HSE06 on r2SCAN geometries gives an O atom (bonded to 1 Ga and 3 Zn at 1.93 to 2.13 Å) in amorphous InGaZnO4 (a-InGaZnO4) (undefected host, quenched structure no. 4) (remark: such values missed their lab check; a learned potential made the glass) a ¹⁷O quadrupolar coupling constant C_Q of -1.65 MHz.